Computed values

rev-vdW-DF2//r²SCAN+rVV10 run on SiO2(101) (α-cristobalite, 4.9 single silanols/nm²), reaction O-SiHCl2* + H → O-SiHCl* + HCl (ligand's removal by a hydrogen atom; following O-H* + SiHCl3 → O-SiHCl2* + HCl; the grafted Si is bonded to one O of the surface), 1.63 nm² supercell (remark: not checked against measurements; no other adsorption site was searched) finished: ΔE_ads of the pre-reaction complex (negative when bound) = -0.07 eV
rev-vdW-DF2//r²SCAN+rVV10 run on Si(111) with a full layer of H, one on each top Si atom, etch step H2O2(g) → H2O (near the surface, with no covalent bond to it) + O (on its neighbour Si and the site's own Si), with the surface's Si-Si (the named bond) parted (the first reaction of H2O2 near the Si-Si back bond of (*Si)3SiH), 1.15 nm² surface cell (remark: not checked against measurements) finished: ΔE_ads before reaction (negative if bound) = -0.17 eV, reaction energy from the separated reactants to the product = -4.28 eV
HSE06-D3(BJ)//r²SCAN+rVV10 run on Ge(110):Cl, reaction P(SiH3)3(g) + Cl* → P(SiH3)2* + SiH3Cl(g) (exchange with a surface group; the two bonds swap partners) at a surface Ge atom, 1.36 nm² surface cell (remark: not checked against measurements; includes the strain of a crowded layer) finished: adsorption energy of the reactant before it reacts (negative values mean binding) = -0.46 eV, energy of the separated products relative to the separated reactants = -0.14 eV, reaction energy ΔE, separated reactants → adsorbed products (before desorption) = 1.60 eV
rev-vdW-DF2//r²SCAN+rVV10 run on H-covered Si(001)-(2×1) with rebonded SB step edges, apart from the reacting sites, reaction SiH3CH3(g) → SiH2CH3* + H* (dissociative adsorption) at two neighbouring rebonded atoms at a step's foot (bare Ge and bare Ge), 4.73 nm² surface cell (remark: not checked against measurements) finished: adsorption energy of the reactant before it reacts (negative values mean binding) = -0.61 eV, reaction energy relative to the separated reactants = -1.88 eV
r²SCAN+rVV10 run on β-Si3N4(0001) with 6.0 NH2 and 6.0 NH per nm², reaction N-SiH2Cl* + N2H4 → N-SiH2(NHNH2)* + HCl (co-reactant's ligand exchange; following N-H* + SiH2Cl2 → N-SiH2Cl* + HCl; the grafted Si is bonded to one NH of the surface), 1.50 nm² cell (remark: not checked against measurements) finished: adsorption energy of the reactant before it reacts (negative values mean binding) = -0.47 eV
r²SCAN+rVV10 run on 4H-SiC(000-1) with bilayer-height steps and H termination away from the reaction site, reaction H2(g) + Cl* → H* + HCl(g) (exchange with a surface group; the two bonds swap partners) at a surface Si atom at a step's edge, with an H-terminated Si neighbour, 2.62 nm² supercell (remark: not checked against measurements) finished: adsorption energy of the reactant before it reacts (negative values mean binding) = -0.04 eV, energy of the separated products relative to the separated reactants = 1.02 eV, reaction energy ΔE, separated reactants → adsorbed products (before desorption) = 0.74 eV, desorption energy of the gaseous product = 0.28 eV